DFT-r2SCAN run on LaY3O6 [Ia-3] finished: average La vibrational frequency ω_av = 143 cm-1, average Y vibrational frequency ω_av = 194 cm-1, average O vibrational frequency ω_av = 380 cm-1
DFT-r2SCAN run on Zn2Sn3O8 [P63mc] finished: average Zn vibrational frequency ω_av = 168 cm-1, average Sn vibrational frequency ω_av = 209 cm-1, average O vibrational frequency ω_av = 457 cm-1
DFT-r2SCAN run on BYF (BaY2F8) [C2/m] finished: average Ba vibrational frequency ω_av = 98 cm-1, average Y vibrational frequency ω_av = 204 cm-1, average F vibrational frequency ω_av = 277 cm-1
DFT-r2SCAN run on Ca2MgMoO6 [P21/c] finished: average Ca vibrational frequency ω_av = 206 cm-1, average Mg vibrational frequency ω_av = 335 cm-1, average Mo vibrational frequency ω_av = 270 cm-1, average O vibrational frequency ω_av = 428 cm-1
DFT-r2SCAN run on AgScSeS [Cm] finished: average Ag vibrational frequency ω_av = 62 cm-1, average Sc vibrational frequency ω_av = 195 cm-1, average Se vibrational frequency ω_av = 141 cm-1, average S vibrational frequency ω_av = 226 cm-1
DFT-r2SCAN run on FePt3O8 [P63mc] finished: average phonon frequency = 392 cm-1, T_D derived from the average phonon frequency = 752 K, max. phononic bandgap width = 33 cm-1, phonon zero-point energy E_ZP = 72.9 meV atom⁻¹, isochoric specific heat capacity (298 K) = 0.284 kJ/(kg K)
DFT-r2SCAN run on cubic iron diselenide finished: average Fe vibrational frequency ω_av = 257 cm-1, average Se vibrational frequency ω_av = 200 cm-1
r²SCAN+rVV10 run on HgCd3Te4 [P-43m] finished: average Hg vibrational frequency ω_av = 59 cm-1, average Cd vibrational frequency ω_av = 95 cm-1, average Te vibrational frequency ω_av = 108 cm-1
DFT-r2SCAN run on YBiF6 [Fm-3m] finished: average Y vibrational frequency ω_av = 205 cm-1, average Bi vibrational frequency ω_av = 116 cm-1, average F vibrational frequency ω_av = 206 cm-1
DFT-r2SCAN run on Cr4GeSe8 [F-43m] finished: average phonon frequency = 173 cm-1, T_D derived from the average phonon frequency = 333 K, max. phononic bandgap width = 33 cm-1, phonon zero-point energy E_ZP = 32.3 meV atom⁻¹, isochoric specific heat capacity (298 K) = 0.333 kJ/(kg K)
r²SCAN+U run on LaCoTeO6 [P312] finished: average La vibrational frequency ω_av = 121 cm-1, average Co vibrational frequency ω_av = 344 cm-1, average Te vibrational frequency ω_av = 260 cm-1, average O vibrational frequency ω_av = 469 cm-1
r²SCAN+rVV10 run on CuAu-ordered InGaSb2 [P-4m2] finished: average phonon frequency = 131 cm-1, T_D derived from the average phonon frequency = 251 K, max. phononic bandgap width = 0 cm-1, phonon zero-point energy E_ZP = 24.4 meV atom⁻¹, isochoric specific heat capacity (298 K) = 0.224 kJ/(kg K)
DFT-r2SCAN run on CuPtTeO6 [C2/c] finished: average Cu vibrational frequency ω_av = 167 cm-1, average Pt vibrational frequency ω_av = 204 cm-1, average Te vibrational frequency ω_av = 246 cm-1, average O vibrational frequency ω_av = 484 cm-1
r²SCAN+rVV10 run on Ba3Se2S [Immm] finished: average Ba vibrational frequency ω_av = 88 cm-1, average Se vibrational frequency ω_av = 112 cm-1, average S vibrational frequency ω_av = 167 cm-1
r²SCAN+U run on BiFeSbO6 [P312] finished: average phonon frequency = 333 cm-1, T_D derived from the average phonon frequency = 638 K, max. phononic bandgap width = 16 cm-1, phonon zero-point energy E_ZP = 61.9 meV atom⁻¹, isochoric specific heat capacity (298 K) = 0.367 kJ/(kg K)
r²SCAN+U run on Ba2LuFeO6 [Fm-3m] finished: average Ba vibrational frequency ω_av = 114 cm-1, average Lu vibrational frequency ω_av = 139 cm-1, average Fe vibrational frequency ω_av = 328 cm-1, average O vibrational frequency ω_av = 372 cm-1
r²SCAN+U run on Ba2BiFeO6 [Fm-3m] finished: average phonon frequency = 262 cm-1, T_D derived from the average phonon frequency = 502 K, max. phononic bandgap width = 28 cm-1, phonon zero-point energy E_ZP = 48.7 meV atom⁻¹, isochoric specific heat capacity (298 K) = 0.336 kJ/(kg K)
DFT-r2SCAN run on Ca3V2O3S4 [P63] finished: average phonon frequency = 271 cm-1, T_D derived from the average phonon frequency = 520 K, max. phononic bandgap width = 313 cm-1, phonon zero-point energy E_ZP = 50.4 meV atom⁻¹, isochoric specific heat capacity (298 K) = 0.637 kJ/(kg K)
r²SCAN+rVV10 run on Ag2SnSeS2 [Cmc21] finished: average Ag vibrational frequency ω_av = 66 cm-1, average Sn vibrational frequency ω_av = 137 cm-1, average Se vibrational frequency ω_av = 138 cm-1, average S vibrational frequency ω_av = 244 cm-1
DFT-r2SCAN run on YCoGe [Pnma] finished: average Y vibrational frequency ω_av = 149 cm-1, average Co vibrational frequency ω_av = 163 cm-1, average Ge vibrational frequency ω_av = 172 cm-1
r²SCAN+U run on Sr2FeO3Cl [P4/nmm] finished: average Sr vibrational frequency ω_av = 137 cm-1, average Fe vibrational frequency ω_av = 266 cm-1, average O vibrational frequency ω_av = 369 cm-1, average Cl vibrational frequency ω_av = 164 cm-1
DFT-r2SCAN run on Na5GeP3 [P21/c] finished: average Na vibrational frequency ω_av = 152 cm-1, average Ge vibrational frequency ω_av = 178 cm-1, average P vibrational frequency ω_av = 219 cm-1
DFT-r2SCAN run on hexagonal Ba3YIr2O9 finished: average phonon frequency = 292 cm-1, T_D derived from the average phonon frequency = 561 K, max. phononic bandgap width = 124 cm-1, phonon zero-point energy E_ZP = 54.3 meV atom⁻¹, isochoric specific heat capacity (298 K) = 0.298 kJ/(kg K)
DFT-r2SCAN run on yttrium dititanate (Y2Ti2O7) [C2/m] finished: average Y vibrational frequency ω_av = 191 cm-1, average Ti vibrational frequency ω_av = 365 cm-1, average O vibrational frequency ω_av = 413 cm-1